* K₂CdSe₂O₆ (R3̄m), biaxially strained by +0.5% in the (0001) plane: PBE out-of-plane strain ε⊥ for the (0001) orientation -0.330 %
* Ga₃ScAl₂N₆ (P31m), biaxially strained by -0.5% in the (0001) plane: PBEsol out-of-plane strain ε⊥ for the (0001) orientation 0.370 %
* Cd₂STe (P3m1), biaxially strained by +2% in the (0001) plane: PBEsol out-of-plane strain ε⊥ for the (0001) orientation -1.705 %
* C (R3̄m), biaxially strained by -1.2% in the (0001) plane: rev-vdW-DF2 out-of-plane strain ε⊥ for the (0001) orientation -0.309 %
* Pd₄GeSi (P6̄), biaxially strained by -0.5% in the (0001) plane: PBEsol out-of-plane strain ε⊥ for the (0001) orientation 0.865 %
* In₂Ga₂SSe₃ (P3m1), biaxially strained by -2% in the (0001) plane: PBE+D3(BJ) out-of-plane strain ε⊥ for the (0001) orientation 1.145 %
* breithauptite (NiSb) (P6₃/mmc), biaxially strained by -0.75% in the (0001) plane: PBE out-of-plane strain ε⊥ for the (0001) orientation 0.644 %
* trigonal GeSb₄Te₇, biaxially strained by -2% in the (0001) plane: rVV10 out-of-plane strain ε⊥ for the (0001) orientation 2.201 %